## Cl2KO4Sb3 (space group Amm2)
r2SCAN results
hole mass (along b): 0.97 m_e
hole mass (along c): 2.1 m_e
hole mass (along a): 4.4 m_e

## Cl8K2MnTl (space group P-1)
r²SCAN+U+rVV10 results
hole mass (at 2° from a): 1.7 m_e
hole mass (at 22° from [1−1−1]): 27 m_e
hole mass (at 15° from [01−1]): 47 m_e

## AsCsNaRb (space group P-3m1)
r²SCAN+rVV10 results
hole mass (in the ab plane): 3.9 m_e
hole mass (along c): 4.0 m_e

## AsS4Tl3 fangite
r²SCAN+rVV10 results
hole mass (along b): 0.51 m_e
hole mass (along a): 0.88 m_e
hole mass (along c): 3.5 m_e